Computed values

r²SCAN+D4 predicts that CNSCl (P2_1) has an atomic volume of 21.1 Å³/atom.

HSE06 hybrid DFT gives defect pyrochlore TlTaO3 a computed direct gap Eg^dir of 1.99 eV.

G0W0 with the Bethe-Salpeter equation (from r²SCAN) gives MgP2H4 (I-4m2) (remark: estimated for the indirect exciton, with the direct one at 4.34 eV) a computed Eg^opt (G0W0+BSE) of 4.18 eV.

r2SCAN meta-GGA gives LiAu2 (Pnma) a formation energy of -0.36 eV atom⁻¹.